orthorhombic Mn5Si [Cmmm, No. 65], 6 GPa by DFT (PBEsol) => largest Mn–ligand distance in the first coordination shell 2.386 angstrom, (V − V_0)/V_0 -2.167 %
Mn2Fe3 [Fmmm], at 6 GPa by DFT (PBEsol) => largest Mn–ligand distance in the first coordination shell 2.405 angstrom, (V − V_0)/V_0 -2.351 %
orthorhombic MnCo [Pmma, No. 51], 2 GPa by DFT (r2SCAN) => largest Mn–ligand distance in the first coordination shell 2.457 angstrom, (V − V_0)/V_0 -0.639 %
orthorhombic MnAlSn [Pnma, No. 62] by hybrid DFT (HSE06) => largest Mn–ligand distance in the first coordination shell 3.260 angstrom